DFT results

When the gas-phase dissociation Ru(CO)4(PMe3) → Ru(CO)4 + PMe3 is calculated with B2GP-PLYP-D3(BJ)//ωB97X-D3(BJ) (remark: not checked against measurements), the bond strength (BDE, 0 K) is 2.20 eV. We ran r2SCAN+rVV10 on rev-vdW-DF2 geometries on an ordered monolayer of the sulfonic acid C4H10O3S (R-SO3H → RSO3* + ½ H2, R = butyl) on clean Cu(111) (4.55 molecules per nm², 1 per cell) (remark: not checked against measurements) and found that its per-molecule reaction energy ΔE_r (from the uncoated surface and gaseous reactant, ΔE_r < 0 favorable) is -1.51 eV and its work function Φ of the uncoated substrate is 4.94 eV. We ran detailed balance with unit sticking on r2SCAN+rVV10//rev-vdW-DF2 on CH3C(CH3)O adsorbed on Al-terminated Al3Ti(110) (remark: the same calculation in rev-vdW-DF2 missed its lab check on binding energies) and found that its base-10 logarithm of the desorption rate constant in s⁻¹ at 200 °C is 6.0, its base-10 logarithm of the desorption rate constant in s⁻¹ at 300 °C is 8.2 and its base-10 logarithm of the desorption rate constant in s⁻¹ at 400 °C is 9.7. We ran HSE06 ΔSCF on r2SCAN geometries on a Ga atom (with a share of the trapped electrons; neighbours O at 1.85, 1.85, 1.89 and 1.91 Å; nearest metal In at 2.95 Å; 2.2 Å from the defect) at an O vacancy (charge 0; the missing O was bonded to 3 In and 1 Ga; nearest metals In at 2.1 Å, In at 2.1 Å, Ga at 2.2 Å, In at 2.4 Å and In at 2.6 Å) in amorphous oxide with a metal composition of In:Ga:Zn = 3:1:1 (remark: not checked against measurements; a learned potential made the glass; it may ionize in a larger cell) and found that its Ga 2p XPS binding energy shift vs. the mean over Ga atoms in the defect-free film is 0.39 eV.